Simulation summary

compound & method & result \\
\hline
gas-phase proton-transfer reaction TaBr4Cl + HCl → TaBr3Cl2 + HBr & ωB97X-D3(BJ) & length of the new tantalum–chlorine bond in the first reaction product 2.31 Å; Ta-Cl Mayer BO (bond formed, product 1) 1.17; Ta Hirshfeld charge (first product) 0.52 e; interatomic distance R(H-Br) of the newly created bond in the second product 1.42 Å; Mayer bond order of the new H-Br bond in the second product 0.99 \\
gas-phase proton-transfer reaction Ta(CH3)3Cl2 + PH3 → Ta(CH3)3(PH2)Cl + HCl & ωB97X-D3(BJ) & distance between the Ta and Cl atoms of the reacting bond in the first reactant 2.33 Å; Mayer bond order of the first reactant's reacting tantalum–chlorine bond 1.11; Hirshfeld stockholder charge of the first reactant's tantalum atom 0.68 e; H–P bond length (reacting bond, second reactant) 1.42 Å; H–P Mayer bond order in the second reactant (reacting bond) 0.98 \\